We ran r2SCAN on tetragonal CHoNi (P42/mmc, #131) (remark: 4f moments left out) and found that its magnetic moment per atom is 0.00 μB per atom.

We ran PBE0 on trigonal F6TiTl2 (P-3m1, #164) and found that its formation energy from the elements is -2.90 eV per atom.